Simulation summary

crystal; symmetry; system; functional; remark; result
Zn5Ag; P4/mmm; -; LDA (VWN); -; electronic density of states near the Fermi level (within about 0.2 eV) 0.318 states/eV per atom
tetragonal Mg₃Y₂Hf; P4/mmm, no. 123; -; DFT-HSE06; -; "electronic density of states near the Fermi level (within about 0.2 eV) 0.608 states/eV per atom; Voigt–Reuss–Hill shear modulus 35.48 GPa; Hill-averaged Young's modulus 87.08 GPa; c11 79.35 GPa; c12 37.85 GPa; c13 43.46 GPa"
orthorhombic ordered Sn₀.₂Ge₀.₈; Imma, no. 74; under biaxial strain of -1.2% in the (100) plane; vdW-DF-cx; -; electronic density of states near the Fermi level (within about 0.2 eV) 0.040 states/eV per atom
hexagonal CSi₃; P6̄m2, no. 187; -; sX-LDA; -; electronic density of states near the Fermi level (within about 0.2 eV) 0.121 states/eV per atom
ZrTiVS6; P3m1; -; rVV10; -; "electronic density of states near the Fermi level (within about 0.2 eV) 0.256 states/eV per atom; spin polarization around the Fermi energy 74.10 %; largest local spin magnetic moment μ_spin 1.107 μ_B"
rhombohedral InAl₃N₃As; R3m, no. 160; under biaxial strain of +0.75% in the (0001) plane; SCAN; -; electronic density of states near the Fermi level (within about 0.2 eV) 0.103 states/eV per atom
rhombohedral Zr₃S₂SeTe₃; R3, no. 146; -; r2SCAN+rVV10; -; "electronic density of states near the Fermi level (within about 0.2 eV) 0.105 states/eV per atom; Voigt–Reuss–Hill shear modulus 20.47 GPa; Hill-averaged Young's modulus 50.10 GPa; c11 96.30 GPa; c12 21.16 GPa; c13 9.55 GPa"
cubic Ta₆GaSi; Pm3̄, no. 200; -; DFT-HSE06; -; electronic density of states near the Fermi level (within about 0.2 eV) 1.051 states/eV per atom
Ti4PtAg; P4/mmm; -; DFT-PBEsol; -; electronic density of states near the Fermi level (within about 0.2 eV) 0.589 states/eV per atom
Au3Cu; Pm-3m; +3.6% shear strain between [110] and [001]; HISS; doubtful: the k-mesh, or the interpolation on it, may be too coarse; "electronic density of states near the Fermi level (within about 0.2 eV) 0.249 states/eV per atom; average Fermi velocity 10.70 10⁵ m/s"
Y2SeS; R3m; -; DFT (LDA); -; electronic density of states near the Fermi level (within about 0.2 eV) 0.177 states/eV per atom
hexagonal ordered NbSe₀.₇₅S₀.₂₅; P6̄m2, no. 187; at 15 GPa; DFT-HSE06; doubtful: the average over energy may be far from the value at the Fermi level itself, and can even change the other way; electronic density of states near the Fermi level (within about 0.2 eV) 0.397 states/eV per atom